Calculated properties

## Mo (Im-3m), ordered Sc-for-Mo substitution (1 per 16 Mo sites), neutral Mo15Sc cell of symmetry Pm-3m
RPBE results
mean a-axis lattice parameter in terms of the host cell: 3.189 Å

## indium phosphide (InP) (F-43m), ordered Si-for-In substitution (1 per 8 In sites), neutral In7SiP8 cell of symmetry F-43m
GGA-PBEsol results
mean a-axis lattice parameter in terms of the host cell: 5.826 Å